Computed values

shorted FeCAP made of (001)-oriented Pca21 Hf0.5Zr0.5O2 and (111)-oriented, titanium-terminated TiN electrodes, 8 cation planes thick, ordered alloy, rock-salt TiN strained to fit the film, single domain, polarization counted from cubic fluorite, with Sn in place of all the outermost cations at its top interface, polarized toward the top interface, at the interface that the polarization points toward | r2SCAN+rVV10 (remark: not checked against measurements; an interface reacted) | areal density of contacts from the film's O to the electrode's Ti 22.7 per nm² | shortest length of contacts from the film's O to the electrode's Ti 2.00 Å | mean length of contacts from the film's O to the electrode's Ti 2.04 Å | areal density of contacts from the film's Sn to the electrode's Ti 22.7 per nm² | shortest length of contacts from the film's Sn to the electrode's Ti 2.88 Å | mean length of contacts from the film's Sn to the electrode's Ti 3.19 Å